DFT results

- CdS (P63mc), on the lattice of CdSe: RPBE+D3 lowest optical phonon frequency at Γ (imaginary shown as negative) 43.75 cm-1
- Zn2TiMnO6 (P4/mmm): SevenNet-l3i5 (machine-learned potential) lowest optical phonon frequency at Γ (imaginary shown as negative) -250.1 cm-1
- ScSbSeTe2 (Cm): PET-MAD-S 1.6+D3(BJ) (machine-learned potential) lowest optical phonon frequency at Γ (imaginary shown as negative) 43.10 cm-1
- YGaO3 (R-3c): MACE-MPA-0 (machine-learned potential) lowest optical phonon frequency at Γ (imaginary shown as negative) -106.1 cm-1
- Cd2HgS2Se (P3m1), -0.8% biaxial strain in the (0001) plane: PBE+D3(BJ) lowest optical phonon frequency at Γ (imaginary shown as negative) 14.86 cm-1
- CuO (P42/mmc): DFT (LDA) lowest optical phonon frequency at Γ (imaginary shown as negative) 174.3 cm-1
- ordered Hg0.25Zn0.75Se (P3m1): DFT-PBEsol lowest optical phonon frequency at Γ (imaginary shown as negative) 23.88 cm-1
- InGaPAs (Pmm2), +2.4% uniaxial strain along [010]: AM05 lowest optical phonon frequency at Γ (imaginary shown as negative) 68.90 cm-1
- Mg3ZnO4 (P4/mmm), at 5 GPa: MACE-MPA-0+D3(BJ) (machine-learned potential) lowest optical phonon frequency at Γ (imaginary shown as negative) 140.1 cm-1
- IrPd3Si4 (Pm): SevenNet-l3i5 (machine-learned potential) lowest optical phonon frequency at Γ (imaginary shown as negative) 46.18 cm-1
- K3Ta2NbO9 (P-3m1): SevenNet-l3i5 (machine-learned potential) lowest optical phonon frequency at Γ (imaginary shown as negative) -128.7 cm-1
- Mg2ZnCl6 (C2/m), +1% biaxial strain in the (001) plane: PBE+D3(BJ) lowest optical phonon frequency at Γ (imaginary shown as negative) 84.20 cm-1, relative permittivity εr (electronic contribution, averaged over directions) 3.083, directionally averaged long-wavelength refractive index 1.756
- FeSi-type RuSi, +3% uniaxial strain along [111], other dimensions held: DFT-PBE lowest optical phonon frequency at Γ (imaginary shown as negative) 156.6 cm-1
- wurtzite AlAs (P63mc): SevenNet-0 (machine-learned potential) lowest optical phonon frequency at Γ (imaginary shown as negative) 83.02 cm-1
- NaSr2SiI (P4mm), +1% uniaxial strain along [001]: PET-OMat-S (machine-learned potential) lowest optical phonon frequency at Γ (imaginary shown as negative) 41.97 cm-1
- Pt3Cd3Ga2 (Pmm2): SevenNet-l3i5 (machine-learned potential) lowest optical phonon frequency at Γ (imaginary shown as negative) 42.89 cm-1
- VW3 (Cmmm), +0.8% biaxial strain in the (010) plane: PET-OMAD-S (machine-learned potential) lowest optical phonon frequency at Γ (imaginary shown as negative) 90.55 cm-1
- TiNbCSi (R3m): MACE-MPA-0 (machine-learned potential) lowest optical phonon frequency at Γ (imaginary shown as negative) 165.8 cm-1
- Hf4Ni7Ge6 (Im-3m): MACE-MPA-0 (machine-learned potential) lowest optical phonon frequency at Γ (imaginary shown as negative) 36.98 cm-1
- Sb2SeTe2, sheet, +2.4% biaxial strain in its plane: DFT-r2SCAN lowest optical phonon frequency at Γ (imaginary shown as negative) 40.42 cm-1
- ordered CGe2.5Si2.5 (P3m1): MACE-MPA-0 (machine-learned potential) lowest optical phonon frequency at Γ (imaginary shown as negative) 45.40 cm-1
- In3GaSb4 (P-43m): DFT (LDA) lowest optical phonon frequency at Γ (imaginary shown as negative) 38.98 cm-1
- ordered In0.5Al0.5N (Cm): DFT-PBEsol lowest optical phonon frequency at Γ (imaginary shown as negative) 91.27 cm-1
- ScAl5N6 (R3): SevenNet-l3i5 (machine-learned potential) lowest optical phonon frequency at Γ (imaginary shown as negative) 182.8 cm-1